DFT results

Y$_{4}$NS$_{3}$ [Cmmm] by HISS → DOS within ~0.2 eV of E$_{F}$ 0.308 states/eV per atom
Ti$_{2}$Ag [I4/mmm] by AM05 → DOS within ~0.2 eV of E$_{F}$ 0.739 states/eV per atom, average band velocity magnitude at E$_{F}$ 3.254 10⁵ m/s
Pb$_{2}$In$_{2}$STe$_{4}$ [R3m], lattice parameters set to Pb$_{2}$Bi$_{2}$STe$_{4}$ values by r2SCAN+rVV10 → DOS within ~0.2 eV of E$_{F}$ 0.267 states/eV per atom
HfTiNbPd [P4mm] by HISS+SOC → DOS within ~0.2 eV of E$_{F}$ 0.683 states/eV per atom, average band velocity magnitude at E$_{F}$ 4.928 10⁵ m/s